Simulation summary

Compound, Symmetry, Theory, Average distance d_avg from Hf to the 14 nearest atoms [Å]
orthorhombic HfMnZn₅Zr₅, Imm2, r2SCAN, 3.028
Hf5Ti3Ru2, P1, r2SCAN, 3.102